First-principles data

| compound | space group | system | theory | result |
|---|---|---|---|---|
| monoclinic ordered LiIn₀.₅Al₀.₅Se₀.₅S₁.₅ | No. 8 | - | HSE06 hybrid DFT | ρ_calc 3.147 g/cm^3; mean nearest-neighbor separation 2.348 Å; a 7.799 Å; cell parameter along the b axis 7.704 Å; cell length c 6.978 Å; lattice angle β of the conventional cell 123.6 ° |
| tetragonal NiPt₄Co | No. 123 | uniaxial strain ε = +0.75% along [100] | r2SCAN meta-GGA | V/N 14 Å³/atom |